Computed values

According to DFT (LDA), P42/nmc tetragonal ZrO2:(Nb,N), Nb on 12.5% of cation sites, N on 6.25% of anion sites (unstressed, disorder represented by a single Zr28Nb4O60N4 quasirandom cell) (remark: the same calculation in r2SCAN+rVV10 missed its lab check) has a ΔE vs. Pca2_1 of 20.3 meV per formula unit.

At the DFT-r2SCAN level, the antipolar Pbca polymorph of HfO2 co-substituted with yttrium (12.5% of metal sites) and cerium (6.25% of metal sites) and compensated by oxygen vacancies (3.12% of oxygen sites) (unstressed, disorder represented by a single Hf26Y4Ce2O62 quasirandom cell) (remark: not checked against measurements; the polar phase is strongly distorted) shows a ΔE vs. Pca2_1 of -3.5 meV per formula unit.

At the HSE06 on r2SCAN+rVV10 geometries level, monoclinic (P21/c) HfO2 with La on 18.8% of the cation sites and compensating vacancies on 4.69% of the O sites (stress-free, one quasi-random Hf26La6O61 cell) (remark: not checked against measurements; the polar phase is strongly distorted) shows a ΔE vs. Pca2_1 of -7.5 meV per formula unit.

At the DFT-PBEsol level, Er-doped monoclinic Hf0.5Zr0.5O2 (P21/c) with Er on 6.25% of cation sites and charge-compensating vacancies on 1.56% of O sites (unstressed, disorder represented by a single Hf15Zr15Er2O63 quasirandom cell) (remark: not checked against measurements) shows a ΔE vs. Pca2_1 of -47.1 meV per formula unit.

At the DFT-r2SCAN level, gallium and tantalum co-doped ZrO2, antipolar orthorhombic phase (Pbca), at 6.25% and 6.25% of cation sites, respectively (unstressed, disorder represented by a single Zr28Ga2Ta2O64 quasirandom cell) (remark: not checked against measurements) shows a ΔE vs. Pca2_1 of 10.1 meV per formula unit.

At the DFT (LDA) level, yttrium and tantalum co-doped ZrO2, antipolar orthorhombic phase (Pbca), at 6.25% and 6.25% of cation sites, respectively (unstressed, disorder represented by a single Zr28Y2Ta2O64 quasirandom cell) (remark: not checked against measurements) shows a ΔE vs. Pca2_1 of -13.7 meV per formula unit.

According to HSE06 on r2SCAN+rVV10 geometries, antipolar orthorhombic (Pbca) Hf0.5Zr0.5O2 with Ge on 3.12% of the cation sites and uncompensated vacancies on 3.12% of the O sites (stress-free, one quasi-random Zr16Hf15GeO62 cell) (remark: not checked against measurements) has a ΔE vs. Pca2_1 of 3.0 meV per formula unit.

At the DFT (LDA) level, tetragonal (P42/nmc) HfO2 with La on 6.25% of the cation sites, Y on 6.25% of the cation sites and compensating vacancies on 3.12% of the O sites (stress-free, one quasi-random Hf28La2Y2O62 cell) (remark: the same calculation in r2SCAN+rVV10 missed its lab check; the tetragonal cell is distorted, and is tetragonal only on average) shows a ΔE vs. Pca2_1 of -16.1 meV per formula unit.

According to r2SCAN+rVV10, scandium and tantalum co-doped ZrO2, antipolar orthorhombic phase (Pbca), at 12.5% and 12.5% of cation sites, respectively (unstressed, disorder represented by a single Zr24Sc4Ta4O64 quasirandom cell) (remark: not checked against measurements) has a ΔE vs. Pca2_1 of -14.5 meV per formula unit.

According to r2SCAN+rVV10, P21/c Hf0.5Zr0.5O2 co-doped with 12.5% Al and 6.25% Ce on the cation sublattice, charge-compensated by vacancies on 3.12% of O sites (unstressed, disorder represented by a single Hf13Zr13Al4Ce2O62 quasirandom cell) (remark: not checked against measurements) has a ΔE vs. Pca2_1 of -39.1 meV per formula unit.

At the HSE06 on r2SCAN+rVV10 geometries level, Y-doped monoclinic HfO2 (P21/c) with Y on 12.5% of cation sites and charge-compensating vacancies on 3.12% of O sites (unstressed, disorder represented by a single Hf28Y4O62 quasirandom cell) (remark: not checked against measurements) shows a ΔE vs. Pca2_1 of -43.6 meV per formula unit.

According to DFT-r2SCAN, tetragonal (P42/nmc) ZrO2 with Y on 3.12% of the cation sites and F on 1.56% of the anion sites (stress-free, one quasi-random Zr31YO63F cell) (remark: the same calculation in r2SCAN+rVV10 missed its lab check) has a ΔE vs. Pca2_1 of 31.7 meV per formula unit.

At the HSE06 on r2SCAN+rVV10 geometries level, (Al, Ta) co-doped monoclinic HfO2 (P21/c) with 6.25% Al and 6.25% Ta on the cation sites (unstressed, disorder represented by a single Hf28Al2Ta2O64 quasirandom cell) (remark: not checked against measurements) shows a ΔE vs. Pca2_1 of -70.9 meV per formula unit.

At the HSE06 on r2SCAN+rVV10 geometries level, (Lu, Ta) co-doped monoclinic Hf0.5Zr0.5O2 (P21/c) with 12.5% Lu and 12.5% Ta on the cation sites (unstressed, disorder represented by a single Hf12Zr12Lu4Ta4O64 quasirandom cell) (remark: not checked against measurements) shows a ΔE vs. Pca2_1 of -52.8 meV per formula unit.

At the DFT (LDA) level, (Y, Nb) co-doped monoclinic ZrO2 (P21/c) with 12.5% Y and 12.5% Nb on the cation sites (unstressed, disorder represented by a single Zr24Y4Nb4O64 quasirandom cell) (remark: not checked against measurements) shows a ΔE vs. Pca2_1 of -22.9 meV per formula unit.

According to HSE06 on r2SCAN+rVV10 geometries, the monoclinic P21/c phase of ZrO2 with 6.25 cat.% Sn and an uncompensated O-vacancy site fraction of 3.12% (unstressed, disorder represented by a single Zr30Sn2O62 quasirandom cell) (remark: not checked against measurements) has a ΔE vs. Pca2_1 of -36.7 meV per formula unit.

At the DFT (LDA) level, La-doped monoclinic Hf0.5Zr0.5O2 (P21/c) with La on 12.5% of cation sites and charge-compensating vacancies on 3.12% of O sites (unstressed, disorder represented by a single Hf14Zr14La4O62 quasirandom cell) (remark: not checked against measurements) shows a ΔE vs. Pca2_1 of -1.3 meV per formula unit.

At the DFT-PBEsol level, antipolar orthorhombic (Pbca) ZrO2 with N on 6.25% of the anion sites and compensating vacancies on 3.12% of the O sites (stress-free, Zr32O58N4 cell) (remark: not checked against measurements; the polar phase is strongly distorted; a more distorted form of the stress-free polar phase is lower) shows a ΔE vs. Pca2_1 of -18.5 meV per formula unit.

At the r2SCAN+rVV10 level, Mn-doped monoclinic HfO2 (P21/c) with Mn on 6.25% of cation sites and charge-compensating vacancies on 3.12% of O sites (unstressed, disorder represented by a single Hf30Mn2O62 quasirandom cell) (remark: not checked against measurements) shows a ΔE vs. Pca2_1 of -41.0 meV per formula unit.

At the DFT-PBEsol level, antipolar orthorhombic Pbca Hf0.5Zr0.5O2 with a scandium cation fraction of 6.25% and a compensating oxygen-vacancy concentration of 1.56% of O sites (unstressed, disorder represented by a single Hf15Zr15Sc2O63 quasirandom cell) (remark: not checked against measurements) shows a ΔE vs. Pca2_1 of -11.1 meV per formula unit.

According to DFT-r2SCAN, antipolar Hf0.5Zr0.5O2 (orthorhombic, Pbca, No. 61) with site occupancies of 6.25% Nb (cation) and 3.12% N (anion) (unstressed, disorder represented by a single Hf15Zr15Nb2O62N2 quasirandom cell) (remark: not checked against measurements) has a ΔE vs. Pca2_1 of -10.6 meV per formula unit.

At the DFT (LDA) level, Si-doped t-HfO2 (P42/nmc) with 3.12% cation substitution and 1.56% of O sites vacant, the vacancies left uncompensated (unstressed, disorder represented by a single Hf31SiO63 quasirandom cell) (remark: the same calculation in r2SCAN+rVV10 missed its lab check) shows a ΔE vs. Pca2_1 of 33.2 meV per formula unit.

At the DFT-r2SCAN level, monoclinic (P21/c) Hf0.5Zr0.5O2 with Ta on 6.25% of the cation sites and N on 3.12% of the anion sites (stress-free, one quasi-random Hf15Zr15Ta2O62N2 cell) (remark: not checked against measurements) shows a ΔE vs. Pca2_1 of -62.3 meV per formula unit.

At the DFT-r2SCAN level, Hf0.25Zr0.75O2 in the orthorhombic Pbcn structure with 3.12% Ce substitution on the cation sublattice (unstressed, disorder represented by a single Zr24Hf7CeO64 quasirandom cell) (remark: not checked against measurements) shows a ΔE vs. Pca2_1 of 59.9 meV per formula unit.

According to r2SCAN+rVV10, Nb,N-codoped monoclinic Hf0.5Zr0.5O2 (P21/c) with Nb on 12.5% of cation sites and N on 6.25% of anion sites (unstressed, disorder represented by a single Hf14Zr14Nb4O60N4 quasirandom cell) (remark: not checked against measurements) has a ΔE vs. Pca2_1 of -50.2 meV per formula unit.

At the HSE06 on r2SCAN+rVV10 geometries level, tetragonal (P42/nmc) HfO2 with Lu on 12.5% of the cation sites and Nb on 12.5% of the cation sites (stress-free, one quasi-random Hf24Lu4Nb4O64 cell) (remark: the same calculation in r2SCAN+rVV10 missed its lab check) shows a ΔE vs. Pca2_1 of 16.8 meV per formula unit.

According to HSE06 on r2SCAN+rVV10 geometries, ZrO2 in the tetragonal P42/nmc structure with Ca replacing 9.38% of the cations, charge-balanced by vacancies on 4.69% of the O sites (unstressed, disorder represented by a single Zr29Ca3O61 quasirandom cell) (remark: the same calculation in r2SCAN+rVV10 missed its lab check; the polar phase is strongly distorted) has a ΔE vs. Pca2_1 of -50.5 meV per formula unit.

According to r2SCAN+rVV10, antipolar orthorhombic (Pbca) Hf0.5Zr0.5O2 with Sc on 3.12% of the cation sites and Ta on 3.12% of the cation sites (stress-free, one quasi-random Hf15Zr15ScTaO64 cell) (remark: not checked against measurements) has a ΔE vs. Pca2_1 of -16.7 meV per formula unit.

At the r2SCAN+rVV10 level, the antipolar Pbca polymorph of HfO2 co-substituted with yttrium (3.12% of metal sites) and gadolinium (3.12% of metal sites) and compensated by oxygen vacancies (1.56% of oxygen sites) (unstressed, disorder represented by a single Hf30YGdO63 quasirandom cell) (remark: not checked against measurements) shows a ΔE vs. Pca2_1 of -14.3 meV per formula unit.

According to DFT-r2SCAN, (Gd, Ta) co-doped monoclinic HfO2 (P21/c) with 6.25% Gd and 6.25% Ta on the cation sites (unstressed, disorder represented by a single Hf28Gd2Ta2O64 quasirandom cell) (remark: not checked against measurements) has a ΔE vs. Pca2_1 of -51.0 meV per formula unit.

According to DFT-r2SCAN, Al,F-codoped monoclinic Hf0.5Zr0.5O2 (P21/c) with Al on 12.5% of cation sites and F on 6.25% of anion sites (unstressed, disorder represented by a single Hf14Zr14Al4O60F4 quasirandom cell) (remark: not checked against measurements; a more distorted form of the stress-free polar phase is lower) has a ΔE vs. Pca2_1 of -57.4 meV per formula unit.

According to DFT-r2SCAN, In-doped monoclinic HfO2 (P21/c) with In on 18.8% of cation sites and charge-compensating vacancies on 4.69% of O sites (unstressed, disorder represented by a single Hf26In6O61 quasirandom cell) (remark: not checked against measurements) has a ΔE vs. Pca2_1 of -52.8 meV per formula unit.